crystal, system, functional, remark, wall energy [mJ/m²], "rigid-wall hopping barrier for one step, O staying in its cation tetrahedron [mJ/m²]", "polarization change across the domain wall, O staying in its cation tetrahedron [μC/cm2]"
180° domain wall on the (010) plane of Pca2_1 ZrO2, "with the tetragonal pattern kept and the polar layers in register, under -1% biaxial strain normal to the polar axis", r²SCAN, not checked against measurements, 309.9, 35.7, 110.6
the 180° domain wall on (010) in polar orthorhombic (Pca21) HfO2, "with the tetragonal pattern reversed and the polar layers in register, which is locally Pbca, at +2% biaxial strain across the polar axis", PBEsol, not checked against measurements, 11.9, 634.2, 94.2